Simulation summary

## Cs5CuBi2(10-10) slab (R-3m, #166), film thickness 5.6 Å
r2SCAN meta-GGA results
surface energy σ: 0.2 J/m²

## Zr2TiGe2(100) slab (P4/mbm, #127), film thickness 10.4 Å
DFT-LDA results
remark: doubtful: it includes the strain energy of another functional's geometry
surface energy σ: 2.5 J/m²

## Sc2Al3Ge2(100) slab (C2/m, #12), film thickness 14.4 Å
MACE-MPA-0 (machine-learned potential) results
surface energy σ: 1.0 J/m²

## FeSi(110) slab (Pm-3m, #221), film thickness 17.4 Å
HSE06 hybrid DFT results
remark: doubtful: it includes the strain energy of another functional's geometry
surface energy σ: 2.1 J/m²

## rock-salt AgF(001) slab (Fm-3m, #225), film thickness 12.2 Å
DFT-LDA results
remark: doubtful: it includes the strain energy of another functional's geometry
surface energy σ: 0.5 J/m²

## NiGe4 (P4/nbm), (101) surface, 5.7 Å film
r2SCAN meta-GGA results
remark: doubtful
surface energy σ: 0.7 J/m²

## MgSiPAs(010) slab (Cc, #9), film thickness 16.5 Å
DFT-LDA results
remark: doubtful: it includes the strain energy of another functional's geometry
surface energy σ: 0.9 J/m²

## Ba2NH(11-20) slab (P-3m1, #164), film thickness 3.9 Å
PET-OMAD-S (machine-learned potential) results
surface energy σ: 0.3 J/m²

## Co3PtNi3(0001) slab (P6_3/m, #176), film thickness 10.2 Å
HSE06 hybrid DFT results
remark: doubtful: it includes the strain energy of another functional's geometry
surface energy σ: 1.3 J/m²

## Nb2WMo6(100) slab (C2/m, #12), film thickness 12.1 Å
WC results
remark: doubtful: it includes the strain energy of another functional's geometry
surface energy σ: 3.4 J/m²

## Ag4CuZn5(110) slab (P4/mmm, #123), film thickness 6.3 Å
PET-MAD-S 1.6 (machine-learned potential) results
surface energy σ: 1.0 J/m²

## VCo2NiSi5 (Imm2), (100) surface, 3.7 Å film
SevenNet-0 (machine-learned potential) results
surface energy σ: 1.4 J/m²

## AgHS(110) slab (Ama2, #40), film thickness 10.8 Å
DFT (PBEsol) results
surface energy σ: 0.2 J/m²

## TiV2(110) slab (I4/mmm, #139), film thickness 8.6 Å
HSEsol results
remark: doubtful: it includes the strain energy of another functional's geometry
surface energy σ: 2.5 J/m²

## AuAgCuIn(11-20) slab (P3m1, #156), film thickness 7.5 Å
r2SCAN+SOC results
remark: doubtful: it includes the strain energy of another functional's geometry
surface energy σ: 0.6 J/m²

## Mg2Sc6O(111) slab (Fm-3m, #225), film thickness 10.4 Å
MACE-MPA-0 (machine-learned potential) results
surface energy σ: 1.2 J/m²